Computed values

monoclinic Cs2 H1 I1 Se1 in P2_1/m, monoclinic was studied in r²SCAN+rVV10 shifted to the HSE06 gap, where its index of refraction for 589 nm light polarized perpendicular to the bc-plane equals 1.88, its refractive index along the b axis at 589 nm equals 1.89 and its refractive index for 589 nm light polarised parallel to the c-axis equals 1.95.
tetragonal ordered Hg0.4Cd0.4Zn0.2Se in I-4m2, tetragonal was studied in r²SCAN+rVV10 shifted to the HSE06 gap, where its refractive index at 589 nm (E ⊥ c) equals 2.76 and its refractive index for 589 nm light polarised parallel to the c-axis equals 2.96.
Within r²SCAN shifted to the HSE06 gap, tetragonal As1 Bi1 Ca4 O1 in I4mm, tetragonal is found to have a refractive index at 589 nm (E ⊥ c) of 3.35 and a refractive index for 589 nm light polarised parallel to the c-axis of 3.06.
CeZrMoO6 in P42nm was studied in r²SCAN+U shifted to the HSE06 gap, where its refractive index at 589 nm (E ⊥ c) equals 2.47 and its refractive index for 589 nm light polarised parallel to the c-axis equals 3.17.
tetragonal Ba1 Li2 Se4 Ti1 in I-42m, tetragonal was studied in r²SCAN+rVV10 shifted to the HSE06 gap, where its refractive index at 589 nm (E ⊥ c) equals 2.59 and its refractive index for 589 nm light polarised parallel to the c-axis equals 2.62.
monoclinic Ag1 Cu1 O6 P2 in C2/c, monoclinic was studied in r²SCAN shifted to the HSE06 gap, where its refractive index for 589 nm light polarised parallel to the c-axis equals 1.74, its index of refraction for 589 nm light polarized perpendicular to the bc-plane equals 1.76 and its refractive index along the b axis at 589 nm equals 1.76.
orthorhombic Br1 Fe1 I2 in Imm2, orthorhombic was studied in r²SCAN+U+rVV10 shifted to the HSE06 gap, where its refractive index along the a axis at 589 nm equals 3.54, its refractive index along the b axis at 589 nm equals 3.10 and its refractive index for 589 nm light polarised parallel to the c-axis equals 2.70.
Within r²SCAN+rVV10 shifted to the HSE06 gap, trigonal As2 O6 Sn1 Tl2 in P-3m1, trigonal is found to have a refractive index at 589 nm (E ⊥ c) of 2.16 and a refractive index for 589 nm light polarised parallel to the c-axis of 2.31.
La6Ge3S14 in P3 was studied in r²SCAN shifted to the HSE06 gap, where its refractive index at 589 nm (E ⊥ c) equals 2.88 and its refractive index for 589 nm light polarised parallel to the c-axis equals 2.86.
Within r²SCAN+U shifted to the HSE06 gap, monoclinic Ag2 Cr1 F7 in C2/c, monoclinic is found to have a RI at 589 nm (vibration direction 9° from a) of 0.99, a refractive index at 589 nm nearly normal to the ab plane of 1.72 and a refractive index along the b axis at 589 nm of 2.20.
triclinic Mg1 Ni1 O7 P2 in P-1, triclinic was studied in r²SCAN+U shifted to the HSE06 gap, where its RI at 589 nm (26° from the c axis) equals 1.66, its refractive index for 589 nm light polarised at an angle of 44° to the b-axis equals 1.68 and its RI at 589 nm (vibration direction 32° from a) equals 1.69.
triclinic C17H14ClNO5 in P-1, triclinic was studied in r²SCAN+rVV10 shifted to the HSE06 gap, where its RI at 589 nm (vibration direction 60° from a) equals 1.64, its RI at 589 nm (vibration direction 30° from a) equals 1.71 and its RI at 589 nm (22° from the c axis) equals 2.00.
monoclinic C10H7N5O2 in Cc, monoclinic was studied in r²SCAN+rVV10 shifted to the HSE06 gap, where its RI at 589 nm (vibration direction 24° from a) equals 1.58, its RI at 589 nm (27° from the c axis) equals 2.17 and its refractive index along the b axis at 589 nm equals 2.26.
Within r²SCAN shifted to the HSE06 gap, tetragonal F7 Pd2 Rb3 in I4/mmm, tetragonal is found to have a refractive index at 589 nm (E ⊥ c) of 1.88 and a refractive index for 589 nm light polarised parallel to the c-axis of 1.73.
Within r²SCAN+rVV10 shifted to the HSE06 gap, rhombohedral Cl6 K1 La1 Li2 in R3, rhombohedral is found to have a refractive index at 589 nm (E ⊥ c) of 1.72 and a refractive index for 589 nm light polarised parallel to the c-axis of 1.71.
Within r²SCAN shifted to the HSE06 gap, monoclinic Ba2 F8 Sc1 in C2/m, monoclinic is found to have a RI at 589 nm (vibration direction 50° from a) of 1.84, a refractive index along the b axis at 589 nm of 1.87 and a RI at 589 nm (30° from the c axis) of 1.94.